{"formula": "orthorhombic BaCuS3Y", "sg": "Cmcm", "xc": "PBEsol", "volume per atom [Å³/atom]": 22.1}
{"formula": "monoclinic BaCd2Cs2Se4", "sg": "C2/m", "case": "+2.4% uniaxial strain along [100]", "xc": "HSE06", "calculated minimum direct band gap [eV]": 2.376}